{"formula": "ordered Sc0.6In0.4N", "sg": "Immm, no. 71", "case": "(010)-oriented surface, 9.1 Å film", "xc": "r2SCAN", "nearest-neighbor distance averaged over all atoms [Å]": 2.235, "geometric slab thickness excluding atomic radii [Å]": 6.937, "closest atom–atom distance [Å]": 2.174}